{"formula": "hafnium titanate (100)", "sg": "I4̄m2", "case": "5.9 Å film", "xc": "HSE03", "ionization potential [eV]": 7.54}
{"formula": "indium aluminum antimonide In₂AlSb₃", "sg": "I4̄m2", "case": "(100) facet, 4.6 Å film", "xc": "LDA", "ionization potential [eV]": 4.96}